Q: What does r²SCAN+rVV10 give for pyridine adsorbed on AlN(10-10), with one OH on each top Al and one H on each top N (coverage 1.08 per nm², intact) (remark: not checked against measurements; the surface is metastable, as it has a lower form)?
A: The adsorption energy (negative if bound) is -0.60 eV.

Task: estimate the binary-encounter-Bethe (BEB) theory on G0W0 levels//ωB97X-D3(BJ) result for gaseous SiH3(iPr-amd) (name: (N,N'-diisopropylacetamidinato)silane) (remark: this method missed its lab check).
Answer: maximum total ionisation cross section by electron impact 31.7 Å²

Task: estimate the optB88-vdW//rev-vdW-DF2 result for the reaction Ru(dmbd)(CO)3* → Ru(dmbd)(CO)2* + CO* on Al-terminated RuAl(100) precovered with 22.3 Ru per nm² (1.61 nm² cell, dmbd: 2,3-dimethylbutadiene) (remark: the same calculation in rev-vdW-DF2 missed its lab check on clean surfaces' barriers; an adsorbed state may be short-lived; it may split as it lands; the search may have missed a lower arrangement of the layer).
Answer: reaction barrier measured from the adsorbed reactant 0.17 eV

Task: estimate the rev-vdW-DF2 result for the reaction Ir(Cp)* → Ir* + (Cp)* on Ir(111) precovered with 3.9 N per nm² (1.03 nm² cell) (remark: this method missed its lab check on clean surfaces' barriers; DFT didn't follow the whole path).
Answer: reaction barrier measured from the adsorbed reactant 1.66 eV, reverse E_a relative to isolated adsorbed products 0.42 eV and difference in gas-referenced transition-state energy between the covered and clean surfaces (covered − clean) 0.62 eV

Task: estimate the r2SCAN result for the gallium-tungsten pair (Ga_In–W_In) in c-In₂O₃ (in its lowest form at each charge) (remark: not checked against measurements).
Answer: ΔV_rel (q = +3, E_F = E_V) -7.0 Å³, relaxation volume in charge state +3 with the Fermi level at the conduction band minimum 9.2 Å³, biaxial strain coefficient of the defect formation energy ((001) plane, tensile positive), lowest value over all orientations, charge state +3, Fermi energy at the valence-band edge 61 meV/%, max. slope of formation energy vs. (001) biaxial tensile strain across orientational variants of the defect, q = +3, E_F = VBM 82 meV/%, strain derivative of the defect formation energy for uniaxial stress along [110] (tensile strain positive), charge state +3, E_F at the VBM, minimum over defect orientations 14 meV/% and upper limit over orientations of the formation energy vs. tensile strain slope, uniaxial stress along [110], charge +3, Fermi energy at the valence band edge 32 meV/%

Q: What does r²SCAN+rVV10 give for the reaction O-H* + As(NMe2)3 → O-As(NMe2)2* + HNMe2 (first ligand exchange) on hydroxylated α-Al₂O₃(0001) with 15.3 bridging OH per nm² (1.37 nm² cell)?
A: The energy of the slab's highest occupied state with respect to vacuum prior to reaction is -5.57 eV, the slab LUMO energy relative to vacuum before the reaction step is -0.60 eV and the Δμ_⊥ per cell (TS minus unreacted surface, positive toward vacuum) is 0.60 e Å.

Task: estimate the HSE06 result for the silicon-fluorine pair (Si_C–Fᵢ) in 4H-SiC (on the quasi-cubic site of C, net spin 0 μB at charge +3 and 1 μB at charge +2) (remark: one charge is never the lowest (negative U); from an extrapolated curve; such values missed their lab check).
Answer: reorganisation energy λ for q = +2, starting at the q = +3 equilibrium geometry 1.40 eV and Huang–Rhys factor in charge state +2, starting from the geometry of charge state +3 35

Task: estimate the r²SCAN+rVV10 result for a top Hf atom (originally bonded to 6 F; already out on the surface, 6.3 Å from its lattice site) carrying 1 PEt3 on fluorinated (1̄11) facet of m-HfO₂ carrying 18.3 F per square nanometre (in a rebuilt form of the surface, 1.31 nm² cell) (remark: the surface has many rebuilt forms, and lower ones may exist; the surface is metastable, as it has a lower form).
Answer: Bader partial charge on the hafnium atom 2.77 e, net Bader charge of all ligands 0.26 e, Δz(Hf), outward positive -0.12 angstrom, shortest Hf-surface bond distance, d_min 2.07 angstrom and N_b(Hf–surface), remaining 3

Q: What does DD-r²SCAN give for the titanium-hydrogen pair (Ti_Hf–Hᵢ) in HfO₂ (space group Pca2₁) (in its lowest form at each charge) (remark: the supercell may bias an open shell's anisotropy; not checked against measurements)?
A: The lowest principal value of the force dipole tensor at defect charge q = 0 (positive when it dilates the crystal) is -3.4 eV, the intermediate eigenvalue of the elastic dipole tensor in charge state 0 (positive for lattice expansion) is -0.2 eV and the P_1 in the 0 charge state (elastic dipole principal values ordered P_1 ≥ P_2 ≥ P_3, positive for dilatation of the crystal) is 2.4 eV.

Task: estimate the PBEsol on r²SCAN geometries result for K substituting for Ta in amorphous Ta₇₅Si₂₅ (mean over sites) (remark: not checked against measurements; a learned potential made the glass).
Answer: E_sub with μ_K and μ_Ta set to the bulk elements 5.80 eV

Q: What does LAK on r²SCAN geometries give for a Ga atom (bonded to 4 O; 3.18 Å from the defect) at an O vacancy holding one H (charge -1; as H on metal; the missing O was bonded to 1 In and 2 Ga; nearest metals Ga at 1.6 Å, In at 1.7 Å, Ga at 2.1 Å, Ga at 3.2 Å and Ga at 3.8 Å) in amorphous In-Ga oxide (In:Ga = 1:2) (remark: such values missed their lab check; a learned potential made the glass; metals trap two of the electrons, and in HSE06 such forms are almost never as stable as charge +1)?
A: The ⁷¹Ga quadrupole coupling constant (C_Q) is -12.1 MHz.

Task: estimate the TASK on r²SCAN geometries result for crystalline InGaZnO₄ (R3m) containing 4.9×10²⁰ cm⁻³ of substitutional Si on 4% of the Zn positions (crystal with Ga and Zn in separate layers, periodic array of neutral dopants, at the undoped r2SCAN lattice, site symmetry m, no spin-orbit coupling) (remark: the same calculation in HSE06 missed its lab check).
Answer: calculated bandgap shift of the undoped host with the same number of added electrons and a uniform compensating background -0.027 eV, shift of the absorption edge to higher energy in the dopant-free host with the same number of extra electrons in jellium 1.041 eV, Drude effective mass of the pure host with as many conduction electrons on a homogeneous positive background 0.417 m0 and unscreened plasma energy ħω_p of the undoped host at the same electron density in jellium 1.80 eV

Q: What does HSE06 on r²SCAN geometries give for an O atom (bonded to 3 In; 2.78 Å from the defect) at interstitial H (charge -1; as a hydroxyl; nearest metals In at 2.6 Å, In at 2.6 Å, In at 2.7 Å, Ga at 3.1 Å and In at 3.1 Å) in amorphous In-Ga-Zn-O (In:Ga:Zn = 4:1:1) (remark: such values missed their lab check; a learned potential made the glass; metals trap two of the electrons, and in HSE06 such forms are almost never as stable as charge +1; includes a lasting rearrangement of the glass)?
A: The C_Q (e²qQ/h) of ¹⁷O is 4.91 MHz.

Q: What does LC-ωPBE-D3(BJ)/SMD//B3LYP-D4 give for the cleavage of the Si–O bond in the oxynitride cluster model Si(NH₂)₃–OSiH₃ of silicon oxynitride by F⁻ and NH₄⁺ in water (3 further explicit waters, etchant at 1 mol/L, its parts already together, associative path) (remark: this method missed its lab check)?
A: The ΔG(INT3, adduct) vs. separated reactants at 25 °C is -24.0 kJ/mol, the relative Gibbs energy of TS4 (Si-O bond breaking, 25 °C, separated reactants set to zero) is 36.7 kJ/mol and the Gibbs free energy of the product complex relative to the separated reactants at 25 °C is -9.2 kJ/mol.

Q: What does LAK on r²SCAN geometries give for an O atom (bonded to 1 In and 2 Ga; 2.67 Å from the defect) at an O vacancy (charge +2; the missing O was bonded to 2 In and 2 Ga; nearest metals In at 2.2 Å, Ga at 2.3 Å, Ga at 2.4 Å, In at 2.7 Å and Ga at 3.3 Å) in a-InGaZnO₄ (remark: such values missed their lab check; a learned potential made the glass)?
A: The C_Q (e²qQ/h) of ¹⁷O is -4.58 MHz.

Q: What does r²SCAN ΔSCF give for a Zn atom (with a share of the trapped electrons; neighbours O at 2.00, 2.09 and 2.17 Å; nearest metal Ga at 2.44 Å; 5.45 Å from the defect) at an O vacancy holding one H (charge -1; as H on metal; the missing O was bonded to 2 Ga and 1 Zn; nearest metals Zn at 1.7 Å, Ga at 1.9 Å, Zn at 2.5 Å, Zn at 3.0 Å and Ga at 3.1 Å) in a-Ga-Zn-O (cation ratio Ga:Zn = 1:1) (remark: not checked against measurements; a learned potential made the glass; metals trap two of the electrons; includes a lasting rearrangement of the glass; without the cell's charged background, about 0.2 eV higher per unit of positive charge)?
A: The Zn 2p chemical shift in binding energy, referenced to the average of all Zn sites in the defect-free film is 0.08 eV.

Q: What does r2SCAN give for the arsenic-arsenic pair (As_Ge–As_Ge) in tetragonal GeO₂ (charge 0, atom: O with 2 As at 1.77 to 2.14 Å and 1 Ge at 1.89 Å, 1.8 Å from the defect)?
A: The net Bader charge on O in the ground state is -1.21 e and the Δq_Bader(O) relative to the pristine bulk is 0.08 e.

Q: What does ωB97M-V/C-PCM//B3LYP-D4 give for the aqueous cleavage of the Si-C bond of SiF3-CH2OH (a cluster model of a low-k film, as made or after a plasma) by water (3 further explicit waters, in pure water, associative path) (remark: this method missed its lab check)?
A: The ΔG of the reactant complex vs. separated reactants (25 °C) is 19.7 kJ/mol, the G(TS1) − G(separated reactants) for Si–O bond formation with H transfer at 25 °C is 51.8 kJ/mol, the free energy ΔG of the reaction intermediate referenced to infinitely separated reactants (adduct, 25 °C) is 17.9 kJ/mol, the ΔG‡_TS2 vs. infinitely separated reactants, Si-O formation, Si-C scission and H transfer, 25 °C is 140.2 kJ/mol and the Gibbs free energy of the product complex relative to the separated reactants at 25 °C is -87.0 kJ/mol.

Task: estimate the optB86b-vdW result for an antiparallel bilayer of H-WTe2 on PtS2 midway between AbC AcA and AbC BaB stacking (sites lettered from the bottom, anions in capitals, strained to a common lattice) (remark: not checked against measurements).
Answer: ΔV (top vacuum − bottom vacuum) 347.5 mV

Q: What does HSE06 give for an O vacancy plus H close to the interface between amorphous Al₂O₃ and β-phase Ga₂O₃(2̄01) (0.7 Å into the amorphous Al2O3 from interface 2) (remark: one site in one model; not checked against measurements)?
A: The binding energy (positive if bound) relative to interstitial H 4.3 Å into the β-Ga2O3 (Fermi level at the CBM of β-Ga2O3) is 1.79 eV.

Task: estimate the r2SCAN result for a normal Si–Si bond plus 2 extra H atoms near the interface of SiO₂ with Si₀.₇₅Ge₀.₂₅(001) pseudomorphically strained to Si (1.6 Å into the Si0.75Ge0.25 from interface 1) (remark: one site in one model; one charge is only metastable; the defect moves or rebonds away from this site; includes a wider rearrangement of the stack; its depth differs with its charge; the same calculation in HSE06 missed its lab check).
Answer: +1/0 trap level above the Si₀.₇₅Ge₀.₂₅ valence band edge -0.86 eV

Task: estimate the DD-PBE0 result for interstitial H in amorphous In-Ti oxide (In:Ti = 5:1) (155-atom sample no. 6, Fermi level at the conduction band minimum, against ½H2) (remark: a learned potential made the glass; not checked against measurements).
Answer: defect formation energy at the lowest-energy site, q = +1 -0.92 eV and formation energy at the energetically preferred site for net charge -1, taking only the hydride form for the -1 state 0.49 eV

Q: What does rev-vdW-DF2 give for crystalline HgI₂ (layered structure, space group P42/nmc, 8 formula units per primitive cell)?
A: The mass density is 6.214 g/cm3, the lattice constant a is 8.803 Å, the lattice constant c is 12.535 Å and the lowest zone-center optical phonon frequency is 12 1/cm.

Task: estimate the DD-r²SCAN result for Sb on Zr's site in monoclinic ZrO2 (space group P21/c) (net spin 0 μB at charge +1 and 1 μB at charge 0) (remark: one charge is never the lowest (negative U)).
Answer: generalized coordinate change ΔQ, charge states +1/0 2.62 amu^½ Å and maximum displacement of any atom between the q = +1 and q = 0 geometries 0.32 angstrom